| compound | space group | theory | enthalpy of formation [eV per atom] |
|---|---|---|---|
| Ba2Bi3SbO8 | Cm | r²SCAN+D3(BJ) | -1.94 |